DFT results

BLYP gives Sc4C2SbAs [P-6m2] a mean atomic volume of 18.0 A^3/atom.
DFT (r2SCAN) predicts that Hf2GeTiO8 [Cmm2] (on the lattice of Hf2ZrTiO8) has a mean NN distance of 1.984 Å and a mean bond length between the Ge site and its 6 nearest neighbours of 1.974 Å.
DFT (r2SCAN) gives PdAl2Se4 [I-42m] a ρ of 4.718 g/cm3, a mean NN distance of 2.418 Å, an a-axis lattice constant of 5.256 Å, a unit cell dimension c of 12.14 Å and a mean bond length between the Pd site and its 4 nearest neighbours of 2.519 Å.
DFT (PBEsol) predicts that Re2CoSn3 [Cmmm] (on the lattice of Mn2CoSn3) has a computed bandgap energy of 0.00 eV.